1. Ir2HfIn (I4/mmm): r2SCAN meta-GGA formation energy -0.76 eV atom⁻¹
2. In (R-3m): r2SCAN meta-GGA formation energy 0.01 eV atom⁻¹
3. Ti2Ni2Au (P4/mbm): r2SCAN meta-GGA formation energy -0.47 eV atom⁻¹
4. CoY6Te2 (Amm2): r2SCAN+rVV10 formation energy -0.73 eV atom⁻¹
5. C16H14N2O4S (P21): r2SCAN+rVV10 formation energy -0.19 eV atom⁻¹
6. CoPuGeH2 (Cmcm): r2SCAN meta-GGA formation energy -0.46 eV atom⁻¹
7. Mg4BaGe3 (P4/mmm): r2SCAN meta-GGA formation energy -0.49 eV atom⁻¹
8. UK2RbTe4 (P2/m): r2SCAN+rVV10 formation energy -1.10 eV atom⁻¹
9. Na4TiSe4 (C2/c): r2SCAN+rVV10 formation energy -1.33 eV atom⁻¹
10. ScCsTeSe (R3m): r2SCAN+rVV10 formation energy -1.66 eV atom⁻¹
11. CaB5O7F3 (Cmc2_1): r2SCAN meta-GGA formation energy -2.94 eV atom⁻¹
12. RuKP (P4/nmm): r2SCAN+rVV10 formation energy -0.64 eV atom⁻¹